DFT results

* α-cristobalite SiO2(101) with 4.9 NH2 per nm², loss peak (mostly the antisymmetric N-H stretch of weakly hydrogen-bonded NH2 bonded to Si) in the infrared difference spectrum (after less before, reacting groups only, field normal to the surface, 20 cm-1 line width) of the step N-H* + SiMe3(NMe2) → N-SiMe3* + HNMe2, 1.6 nm² cell: r2SCAN+rVV10 (remark: such values missed their lab check in r2SCAN+rVV10; one of several forms of this termination; the product may have lower forms) harmonic wavenumber 3609 cm-1
* adsorbate-free Si(001)-(2x1), band of the scissor of BH2 bonded to Si (one mode per cell) at the reacting site after the step BH3(g) → BH2* + H* (at the two atoms of one dimer (bare Si and bare Si)), 2.4 nm² cell: r2SCAN+rVV10 (remark: the product may have lower forms) harmonic wavenumber 1103 cm-1, harmonic wavenumber with D in place of H 848 cm-1